Computed values

crystal, space group, case, functional, remark, result
GaAg, P-6m2, -, r2SCAN+SOC, -, DOS near EF (about ±0.2 eV) 0.257 states/eV per atom; avg. Fermi velocity vF 11.47 10⁵ m/s
ordered GeSSe0.5Te0.5, P3m1, -, optB88-vdW, -, DOS near EF (about ±0.2 eV) 0.404 states/eV per atom; polycrystalline shear modulus in the Voigt-Reuss-Hill approximation 13.59 GPa; VRH-averaged elastic modulus E 36.41 GPa; single-crystal elastic constant C11 90.90 GPa; single-crystal elastic constant C12 54.41 GPa; single-crystal elastic constant C13 15.24 GPa
ZnSc2Ta3, P4/mmm, -, r²SCAN, -, DOS near EF (about ±0.2 eV) 0.891 states/eV per atom
PtZnSb, F-43m, -, HSE06, -, DOS near EF (about ±0.2 eV) 0.294 states/eV per atom; avg. Fermi velocity vF 10.73 10⁵ m/s
SnNI, P4/nmm, -, rVV10, -, DOS near EF (about ±0.2 eV) 0.726 states/eV per atom
Mo2W2ZrC5, P3m1, fixed TaW2Mo2C5 cell, WC, -, DOS near EF (about ±0.2 eV) 0.371 states/eV per atom
ZnAu2Sr, R-3m, fixed SrRh2Zn cell, HSE03+SOC, -, DOS near EF (about ±0.2 eV) 0.366 states/eV per atom; avg. Fermi velocity vF 8.017 10⁵ m/s
Au3Ir, I4/mmm, -, SOGGA, -, "DOS near EF (about ±0.2 eV) 1.079 states/eV per atom; avg. Fermi velocity vF 2.796 10⁵ m/s; Drude ħω_p (rms average over x, y and z) 4.646 eV; intraband plasma frequency ωp (E ∥ ab) 4.844 eV; Drude plasma energy ħω_p along the c axis 4.223 eV; product of resistivity and electron mean free path, averaged over directions 9.633 10⁻¹⁶ Ω m²"
Sc3C, R-3c, fixed Sc3O cell, PBEsol, -, DOS near EF (about ±0.2 eV) 1.276 states/eV per atom
Pd3PtMo2, Pmm2, -, HSE06, -, DOS near EF (about ±0.2 eV) 0.495 states/eV per atom
PbSi3, P-4m2, on the lattice of SnSi3, r²SCAN, -, DOS near EF (about ±0.2 eV) 0.041 states/eV per atom
CaAlNi4, F-43m, -, HSEsol, -, DOS near EF (about ±0.2 eV) 0.443 states/eV per atom
ordered Au2AgZn0.5Cd0.5, I4/mmm, +2% axial strain in the [110] direction, r²SCAN, -, DOS near EF (about ±0.2 eV) 0.278 states/eV per atom; ΔE vs. the undeformed cell 0.319 meV atom⁻¹; axial stress under uniaxial loading (tensile positive) 0.203 GPa
AlAg2, I4/mmm, -, PBEsol, -, DOS near EF (about ±0.2 eV) 0.221 states/eV per atom; avg. Fermi velocity vF 11.80 10⁵ m/s
CaGe2Zn2, I4/mmm, -, HSE12, -, DOS near EF (about ±0.2 eV) 0.139 states/eV per atom
C49 TiSi2, -, (100) plane strained biaxially by +2%, WC, -, DOS near EF (about ±0.2 eV) 0.272 states/eV per atom
ZrGe, Cmcm, (001) plane strained biaxially by +3%, LDA, -, DOS near EF (about ±0.2 eV) 0.337 states/eV per atom; avg. Fermi velocity vF 4.330 10⁵ m/s; ΔE vs. the undeformed cell 23.20 meV atom⁻¹; average in-plane stress (tensile positive) 6.715 GPa
V2TiSi6, C222, fixed TiNb2Si6 cell, BEEF-vdW, -, DOS near EF (about ±0.2 eV) 0.387 states/eV per atom
Ti2HfTe6, P-31m, "-3% equibiaxial strain in (0001), other strain components zero", r2SCAN+rVV10, -, DOS near EF (about ±0.2 eV) 0.410 states/eV per atom; average in-plane stress (tensile positive) -3.448 GPa
AlAuF6, R-3, fixed CuAlF6 cell, HSE06, "doubtful: a missing or small moment may come from starting with too little spin, or none", DOS near EF (about ±0.2 eV) 1.098 states/eV per atom
La2NiGa, P4/mmm, -, HSE06, -, DOS near EF (about ±0.2 eV) 0.524 states/eV per atom; avg. Fermi velocity vF 4.502 10⁵ m/s; polycrystalline shear modulus in the Voigt-Reuss-Hill approximation 17.65 GPa; VRH-averaged elastic modulus E 48.13 GPa; single-crystal elastic constant C11 93.05 GPa; single-crystal elastic constant C12 36.82 GPa
Nb4PdAg, Cmmm, -, optB88-vdW, -, DOS near EF (about ±0.2 eV) 0.598 states/eV per atom
Zn3NbTi2, P4/mmm, -, v2-sregTM, -, DOS near EF (about ±0.2 eV) 0.914 states/eV per atom
Al3RuFe2, P4/mmm, -, MGGAC, -, DOS near EF (about ±0.2 eV) 0.614 states/eV per atom; spin polarization near the Fermi level -43.34 %; largest local magnetic moment (spin contribution) 1.997 Bohr magnetons